1. HfO2(001) (monoclinic, clean surface), B atom (in BF2; bonded to 2 F, and to 2 O of the surface) of reacted BF3 (split into BF2 (on Hf and O) and F (on Hf)), adsorption density 0.95 nm⁻²: r2SCAN+rVV10 (remark: the surface is metastable, as it has a lower form; other products may be lower) shortest bond length B-F 1.34 Å, longest bond length B-F 1.55 Å, bond length B-O (to the surface) 1.46 Å, height above the adsorbate-free surface's top heavy atom 0.7 Å